Task: estimate the HSE06-D3//r2SCAN+rVV10 result for HfCp(NMe2)3 adsorbed on bare α-quartz SiO2(0001), closed by siloxane bridges (coverage 0.70 per nm², intact) (remark: not checked against measurements).
Answer: adsorption energy (negative if bound) -0.81 eV